Calculated properties

r²SCAN run on lithium magnesium germanate (Imma) finished: incompressibility = 134 GPa
r²SCAN run on CaLaCdPb (F-43m) finished: volume per atom = 30.1 Å^3/atom
r2SCAN+rVV10 run on Sr3Ir4Zn8 (I4/mmm) finished: volume per atom = 19.3 Å^3/atom
r2SCAN+rVV10 run on BaZnAsF (P4/nmm) finished: formation energy = -2.14 eV per atom
r²SCAN run on Mn2Pt2Al (I4/mmm) finished: D_calc = 12.00 g cm⁻³, crystal binding energy relative to isolated atoms = 5.02 eV per atom, electronic density of states at the Fermi level N(E_F) = 0.325 per eV per atom
r²SCAN run on LiIrH8 (I-4) finished: net magnetization = 0.00 μB per atom
rev-vdW-DF2 run on arsenic pentachloride (Pmmn) finished: net magnetization = 0.00 μB per atom
r²SCAN run on La2CoOs3B4 (C2) finished: D_calc = 10.64 g cm⁻³, decomposition energy (negative if stable) = 4 meV/atom, crystal binding energy relative to isolated atoms = 6.66 eV per atom, electronic density of states at the Fermi level N(E_F) = 0.29 per eV per atom
r2SCAN+U run on Ba2EuNiTa2O9 (P3m1) finished: formation energy = -3.12 eV per atom
GGA-PBE run on Ni7Zn2Te (P4/nmm) finished: maximum magnetic moment on an individual atom = 0.54 μB, μ_0M = 0.13 T, magnitude of the spin polarization at the Fermi level = 44 %, energy by which FM order is favored over the best competing order = 0.0 meV per magnetic atom
r²SCAN run on MnRhZn (P4/mmm) finished: formation energy = -0.40 eV per atom
r²SCAN run on Pt2CuGa (Fm-3m) finished: net magnetization = 0.00 μB per atom
r²SCAN run on VRhAs (P4/nmm) finished: net magnetization = 0.00 μB per atom
GGA-PBEsol run on La4Ni3 (I-43d) finished: volume per atom = 23.6 Å^3/atom
GGA-PBE run on TmOs3B2 (P6/mmm) finished: shear modulus of elasticity = 129.9 GPa, modulus of elasticity = 334 GPa
r2SCAN+rVV10 run on AgGaP2S6 (P2/c) finished: D_calc = 3.47 g cm⁻³, decomposition energy (negative if stable) = 20 meV/atom, crystal binding energy relative to isolated atoms = 3.57 eV per atom
PBE0 run on K2ZnF4 (I4/mmm) finished: calculated smallest valence-to-conduction band separation at the same k-point = 8.75 eV, D_calc = 3.33 g cm⁻³, decomposition energy (negative if stable) = -5 meV/atom
HSE run on cesium molybdate (Fd-3m) finished: calculated E_g = 5.06 eV
r2SCAN+rVV10 run on double perovskite Cs2BiInBr6 (Fm-3m) finished: formation energy = -1.33 eV per atom
r2SCAN+rVV10 run on Mn3Fe2Cl12 (R-3) finished: D_calc = 3.26 g cm⁻³, crystal binding energy relative to isolated atoms = 3.51 eV per atom
PBEsol+U+V run on manganese orthosilicate (Fddd), element: Mn finished: average Hubbard interaction ⟨U⟩ by the linear-response (LR) method = 6.27 eV, linear-response inter-site V averaged over the ligands = 0.68 eV, d-orbital contribution to the valence band maximum from PBEsol+U+V = 27 %
GGA-PBE run on TaGe2 (P6222) finished: net magnetization = 0.00 μB per atom
GGA-PBE run on Ta2Ir7B (Cm) finished: formation energy = -0.57 eV per atom
r2SCAN+U run on CuFeF5 (C2) (remark: the magnetic order is undecided) finished: maximum magnetic moment on an individual atom = 4.03 μB, μ_0M = 0.56 T, energy by which FM order is favored over the best competing order = -10 meV per magnetic atom